Simulation summary

BaNi2As2 (space group I4/mmm), on the lattice of BaRu2As2
functional: optB86b-vdW
electronic density of states near the Fermi level (within about 0.2 eV): 0.783 states/eV per atom

LaGa3Al4 (space group P4/mmm)
functional: vdW-DF-cx
electronic density of states near the Fermi level (within about 0.2 eV): 0.415 states/eV per atom

orthorhombic Al2RuY (space group #63)
functional: PBEsol
lowest zone-centre optic mode frequency (negative when imaginary): 90.65 cm⁻¹

BeZn3S4 (space group P3m1)
functional: PET-OMAD-S+D3(BJ) (machine-learned potential)
volume per atom: 17.5 Å³/atom